According to LC-ωPBE-D3(BJ)/SMD//B3LYP-D4, Si–O bond cleavage in Si(OSiH3)F2-OSiH3 (a cluster model of SiO2) by H3PO4 in aqueous solution (2 further explicit waters, etchant at 1 mol/L, associative path) (remark: this method missed its lab check; in ωB97M-V/SMD it lies below a neighboring minimum, so is no barrier from that side) has an activation free energy from the separated reactants to the first transition state (Si–O bond formation) at 25 °C of 23.8 kJ mol⁻¹ and a Gibbs free energy change from the isolated reactants to the second transition state (hydrogen transfer) at 25 °C of 45.3 kJ mol⁻¹.
At the r²SCAN level, a Ga atom (bonded to 4 O at 1.83 to 1.89 Å) (the lower in coupling of 2 such) in indium gallium oxide (amorphous, 1 In per 1 Ga) (defect-free, quenched sample 8) (remark: such values missed their lab check; a learned potential made the glass; the sign means little, as η is near 1) shows a NQCC C_Q for Ga-71 of -16.0 MHz and an electric-field-gradient (EFG) asymmetry η of 0.91.
At the transition-state theory with Eckart tunneling on PBE0-D3(BJ)//ωB97X-D3(BJ) level, the abstraction reaction Sn(CH3)4 + OH → Sn(CH2)(CH3)3 + H2O in the gas phase shows a log₁₀ of the rate coefficient in cm³ molecule⁻¹ s⁻¹ at 100 °C in the high-pressure limit of -10.1, a log₁₀ of the rate coefficient in cm³ molecule⁻¹ s⁻¹ at 200 °C in the high-pressure limit of -10.4, a log₁₀ of the rate coefficient in cm³ molecule⁻¹ s⁻¹ at 300 °C in the high-pressure limit of -10.6 and a log₁₀ of the rate coefficient in cm³ molecule⁻¹ s⁻¹ at 400 °C in the high-pressure limit of -10.7.
At the HSE level, N replacing O near the interface of an amorphous HfO2 layer on amorphous InGaZn4O7 (4.0 Å into the amorphous InGaZn4O7 from interface 2, at a site bonded to 1 Ga + 2 Zn) (remark: one site in one model) shows a total spin moment in charge state +2 of 1 Bohr magnetons, a shortest bond distance from the N atom, to a neighbouring O, charge state +2 of 1.328 Å, a partial charge of the nitrogen atom from intrinsic atomic orbitals, charge state +2 of -0.52 e and a largest Hirshfeld-projected spin on any one atom, an N atom, charge state +2 of 0.57 Bohr magnetons.
At the r2SCAN+rVV10 level, the band of the antisymmetric C-H stretch of CH3 bonded to N (the higher in wavenumber of 2 such; 3 modes per cell) at the reacting site after the step S-H* + Hf(NMe2)4 → S-Hf(NMe2)3* + HNMe2 on (2×1)-reconstructed Ge(100) surface with each dimer capped by one SH and one H and all SH on the same side of the row (1.3 nm² cell) (remark: the product may have lower forms) shows a lowest harmonic normal-mode frequency within the band of 3082 cm⁻¹ and an upper end of the band's harmonic frequency range of 3086 cm⁻¹.
According to HSE, a Cd atom occupying an Al lattice site in alpha-Al2O3 (R-3c) (charge 0, spin 1/2, about C1 symmetry, nucleus: O with 3 Al at 1.81 to 1.92 Å and 1 Cd at 2.05 Å, 2.81 Å from the atom with the most spin) has a p contribution to the site's PAW-sphere spin magnetisation of 0.055 electrons.
At the LAK on r2SCAN geometries level, a Ga atom (bonded to 4 O; 2.98 Å from the defect) at interstitial H (charge -1; as H on metal; nearest metals Zn at 1.6 Å, Ga at 1.8 Å, Zn at 2.4 Å, Ga at 3.0 Å and Zn at 3.1 Å) in amorphous Ga-Zn oxide (Ga:Zn = 1:1) (remark: such values missed their lab check; a learned potential made the glass; usually not the lowest form at this charge) shows a NQCC C_Q for Ga-71 of 13.3 MHz.
At the harmonic transition-state theory on r2SCAN+rVV10//rev-vdW-DF2 level, the reaction Al(iPr-amd)I* → AlI* + iPr-amd* on Al-terminated NiAl(100) (iPr-amd: N,N'-diisopropylacetamidinate) (remark: the same calculation in rev-vdW-DF2 missed its lab check on barriers; DFT didn't follow the whole path) shows a log10 kf(200 °C) in s⁻¹ of 1.5, a log10 kf(300 °C) in s⁻¹ of 3.5, a log10 kf(400 °C) in s⁻¹ of 4.9 and a base-10 logarithm of the per-site reverse rate constant in s⁻¹ at 300 °C and unit coverages of -1.1.
According to r²SCAN, antipolar orthorhombic (Pbca) HfO2 with S on 1.56% of the anion sites (stress-free, Hf32O63S cell) (remark: not checked against measurements) has a min(apc, bpc, cpc) of 5.025 Å, an intermediate pseudo-cubic cell parameter of 5.072 Å and a longest pseudocubic lattice parameter of 5.248 Å.
At the HSE06 on r2SCAN geometries level, Ni migration by the vacancy mechanism in HfB2 (P6/mmm) (on Hf's site, paired with a vacancy of Hf) (remark: not checked against measurements; a lower path may be missing; a hybrid on so coarse a k-mesh is unreliable in a metal; activation energies built on it missed their lab check) shows an activation energy for migration within the (001) plane of 4.47 eV and an energy of the highest solute–vacancy exchange transition state above the lowest-energy solute–vacancy pair of 4.47 eV.
According to TASK, oxygen vacancy with incorporated fluorine near the interface between amorphous La2O3 and the amorphous SiO2 beneath it (1.8 Å into the amorphous La2O3 from interface 1) (remark: one site in one model; the glass itself may hold the carrier; includes a wider rearrangement of the stack; involves a charge at which the stack's own anions bond to each other; an unsure charge correction; the same calculation in HSE06 missed its lab check) has an ε(+3/+1) − E_VBM, a-La2O3 of 0.77 eV.
According to r2SCAN+rVV10, one H2 molecule in a-Sc2O3 (at one cell's bottleneck, in a ring of 3 Sc and 3 O atoms, centred 1.8 Å from the nearest atom of the undisturbed glass, closest contact H to Sc 1.94 Å) (remark: a learned potential made the glass; for the intact gas, which may also react with the glass) has a length of the jump through the saddle point of 3.6 Å, a largest net host-atom displacement for the hop across the barrier of 0.8 Å, a single-hop migration barrier from the shallower site (coarser settings) of 1.12 eV and a saddle-point energy of that single hop relative to its lower-energy endpoint (lower-precision settings) of 1.23 eV.
According to r²SCAN, SiGe (F-43m) with Zn on 3.12% of the Ge sites (7.3×10²⁰ cm⁻³) (ordered alloy, periodic array of neutral dopants, at the undoped r2SCAN lattice) (remark: not checked against measurements) has a Δ(EV − EF) due to SOC for the undoped host with rigid bands at the same hole concentration p of 0.056 eV.
According to PBEsol on rescaled r2SCAN geometries, cleavage along a (111) plane doped with Ag at Cu sites in Cu (Fm-3m) (18.09 Ag per nm² or 1 per primitive cell of the plane, neutral cell, cut between atomic planes 2.06 Å apart) (remark: the same calculation in r2SCAN missed its lab check) has a change in relaxed cleavage energy per silver atom (energy of segregation from the crystal to the cleaved surface, negative means embrittlement) of -0.34 eV and a relative change in relaxed cleavage energy compared with the pristine crystal of -29.9 %.
According to transition-state theory with Eckart tunneling on r2SCAN-D4//ωB97X-D3(BJ), the gas-phase protolysis SiH(CH3)2(N(CH3)2) + H2 → SiH2(CH3)(N(CH3)2) + CH4 (remark: the same calculation in ωB97M-V missed its lab check on rates) has a log₁₀ of the rate coefficient in cm³ molecule⁻¹ s⁻¹ at 100 °C in the high-pressure limit of -47.4, a log₁₀ of the rate coefficient in cm³ molecule⁻¹ s⁻¹ at 200 °C in the high-pressure limit of -40.3, a log₁₀ of the rate coefficient in cm³ molecule⁻¹ s⁻¹ at 300 °C in the high-pressure limit of -35.5 and a log₁₀ of the rate coefficient in cm³ molecule⁻¹ s⁻¹ at 400 °C in the high-pressure limit of -32.1.
At the r²SCAN level, ScAl3 (Pm-3m) (L12 structure, in tension along [221], other stresses relaxed) shows a volumetric strain at a tensile strain of 15% of 9.1 %, a volumetric strain at a tensile strain of 17.5% of 10.2 %, a volumetric strain at a tensile strain of 20% of 11.1 % and a volumetric strain at a tensile strain of 22.5% of 6.0 %.
According to r2SCAN on HSE06 geometries, a Pd atom occupying a Ti lattice site in antiferrodistortive TiSrO3 (charge -1, spin 1/2, about C1 symmetry, nucleus: O with 1 Ti at 1.89 Å, 1 Pd at 2.00 Å and 4 Sr at 2.63 to 2.89 Å, 2.0 Å from the atom with the most spin) (remark: some of the distortion may be the host's own; in a test radical the isotropic part was over 25% off the all-electron value) has an isotropic ¹⁷O HFCC of -17.4 MHz and a uniaxial hyperfine constant b of the oxygen-17 nucleus (A∥ = a + 2b) of -2.53 MHz.
According to r2SCAN+rVV10, EtSH adsorbed on fluorinated bixbyite Y2O3(111), with 9.3 F per nm² (coverage 0.52 per nm², intact) (remark: one of several forms of this termination) has a shortest bond from adsorbate S to surface Y of 2.98 Å and a largest Δr(S–C) upon adsorption of 0.014 Å.
At the r2SCAN ΔSCF on r2SCAN+rVV10 geometries level, a Ti atom (bonded to 4 I, and to O of the surface) of intact adsorbed TiI4 on (OH + H)/Si(100)-(2×1) (one pair per dimer, all OH on one side of the row) (coverage 0.85 per nm²) (remark: not checked against measurements; the surface is metastable, as it has a lower form; less sure for a transition metal in a compound) shows an initial-state part of the Ti 2p3/2 shift (relative to Ti bonded to 4 I in gaseous titanium tetraiodide) of -0.26 eV.
According to GGA-PBEsol, the close-packed B-type step (triangular microfacet) on the (111) surface of Ni (Fm-3m) (unreconstructed, one layer high, from the vicinal (553) surface with terraces 9.2 Å wide) (remark: such dipoles came out smaller than the few measured ones) has a step dipole moment per repeat unit (positive when it reduces the work function) of 0.165 D.
At the r2SCAN molecular dynamics level, one impact of a neutral 25 eV Ar atom on GaN(0001) with three Cl for every four top Ga atoms (incident along the normal, aimed at a point 0.1 Å from the middle of the widest gap between the top atoms, on a line that passes 0.89 Å from Ga 0.1 Å below the top and 0.96 Å from N 0.7 Å below the top, slab at 0 K) (remark: one trajectory, not a mean) shows a max. recoil KE of any Cl slab atom of 1.49 eV.
At the binary-encounter-Bethe (BEB) theory on Hartree-Fock orbitals with an ωB97M-V threshold level, gaseous GaMe3(py) (name: trimethyl(pyridine)gallium) (remark: not checked against measurements) shows a total electron ionization cross section at 70 eV of 23.9 Å², a total electron ionization cross section at 100 eV of 23.4 Å², a total electron ionization cross section at 200 eV of 18.7 Å², a total electron ionization cross section at 500 eV of 11.2 Å² and a total electron ionization cross section at 1000 eV of 6.87 Å².
According to r2SCAN ΔSCF, a Ga atom (neighbours O at 1.87, 1.89, 1.90 and 1.93 Å; H at 1.86 Å; nearest metal In at 3.12 Å; 1.86 Å from the defect) at an O vacancy holding one H (charge -1; as H on metal; the missing O was bonded to 2 In and 1 Ga; nearest metals Ga at 1.9 Å, In at 2.1 Å, In at 2.3 Å, In at 3.2 Å and Ga at 3.3 Å) in indium gallium oxide (amorphous, 2 In per 1 Ga) (remark: not checked against measurements; a learned potential made the glass; metals trap two of the electrons, and in HSE06 such forms are almost never as stable as charge +1; without the cell's charged background, about 0.2 eV higher per unit of positive charge) has a Ga 2p binding energy relative to the average for gallium in the defect-free film of -0.07 eV.
At the ωB97X-D3(BJ) level, gaseous Ti(N(CH3)2)CpCl2 shows a magnitude of the dipole moment of 4.68 D.